GGA-PBEsol predicts that lithium azide (R-3m) (+3.38% shear strain between [0001] and [1-100]) has a total (electronic + ionic) dielectric constant of 9.1.